massicot (PbO), Li dopant on a Pb site by the study of a defect (r2SCAN+rVV10, against HSE06's band edges, with one trapped carrier's self-interaction removed) → ΔH$_{f}$ of the defect at E$_{F}$ = E$_{VBM}$ + E$_{g}$/2 in its most favorable growth limit 0.61 eV
Hf$_{3}$CN$_{2}$ (Immm, No. 71) by r2SCAN → G-modulus 191 GPa, Young's modulus 463 GPa
Cs$_{5}$Bi$_{4}$ (C2/m, No. 12) by r2SCAN+rVV10 → G-modulus 7 GPa, Young's modulus 17 GPa
(111)-oriented TmPt$_{7}$ surface (Fm-3m, No. 225) by r2SCAN → meta-GGA (r2SCAN) adsorption energy for *H -0.66 eV, r²SCAN adsorption energy of CO -1.942 eV, r²SCAN adsorption energy difference ΔE_H − ΔE_CO 1.28 eV